First-principles data

| crystal | symmetry | system | method | cubic-to-harmonic force ratio in percent at classical thermal displacements | percent 4-phonon contribution to τ⁻¹ of heat-carrying phonons | tunnelling contribution as a percentage of thermal conductivity |
|---|---|---|---|---|---|---|
| trigonal BaPdV2O8 | P-3 | calculated at 300 K | DFT (r2SCAN) | 15 | 11 | 11 |